Simulation summary

- SmCo₂Ge₂ (No. 139): r²SCAN average Bader charge of Sm 1.58 e, average Bader charge of Co -0.26 e, average Bader charge of Ge -0.54 e
- RbAg₂Be₂F₇ (No. 155): r²SCAN enthalpy of formation -2.62 eV per atom